Computed values

Within r²SCAN, As on P's site at the In core of the 30° Shockley partial in InP (F-43m) (Burgers vector 1/6⟨112⟩, line along ⟨110⟩, glide plane (111), core structure: glide set, with its core atoms paired along the line, one defect per 16.7 Å of line) is found to have an As nearest-neighbour distance at the dislocation core (q = 0) of 2.61 angstrom, a Loewdin partial charge of the arsenic atom at the dislocation core, for overall defect charge 0 of -0.27 e, a distance of the lowest-energy site from the dislocation core centre, charge state 0 of 3.6 angstrom and a ΔV/V (Voronoi) of its most favorable site in the clean core (q = 0) of 3.9 %.
As_N at an a-type edge threading dislocation in gallium(III) nitride (P6₃mc) (Burgers vector 1/3⟨11-20⟩, line along [0001], glide plane (1-100), core structure: 8 ring, one defect per 10.4 Å of line) was studied in r²SCAN, where its distance between arsenic and its closest atom in the bulk, charge 0 equals 2.26 angstrom, its Lowdin charge of As, bulk defect in charge state 0 equals -0.21 e and its relaxation volume Ω_rel in the bulk for charge state 0 equals 17.1 Å3.
Within r²SCAN, Ga-site As at the As core of the perfect 60° dislocation with a full lattice Burgers vector in gallium(III) arsenide (F4̄3m) (Burgers vector 1/2⟨110⟩, line along ⟨110⟩, glide plane (111), core structure: glide set, with a 5/7 ring and a single period, one defect per 16.0 Å of line) is found to have an As nearest-neighbour distance at the dislocation core (q = 0) of 2.46 angstrom, a Loewdin partial charge of the arsenic atom at the dislocation core, for overall defect charge 0 of 0.16 e, a distance of the lowest-energy site from the dislocation core centre, charge state 0 of 2.9 angstrom and a ΔV/V (Voronoi) of its most favorable site in the clean core (q = 0) of 0.4 %.